Calculations on a gain peak (mostly the O-H stretch of hydrogen-bonded OH bonded to Si; the lower in wavenumber of 2 such) in the infrared difference spectrum (after less before, reacting groups only, field normal to the surface, 20 cm-1 line width) of the step O-H* + SiMe3(OEt) → O-SiMe2(OEt)* + CH4 on (101)-oriented alpha-cristobalite SiO2 with 4.9 Q3 Si-OH surface sites per nm² (computational cell 1.6 nm² in area) with r2SCAN+rVV10 (remark: such values missed their lab check in r2SCAN+rVV10; the product may have lower forms) yield a harm. freq. of 3434 cm^-1.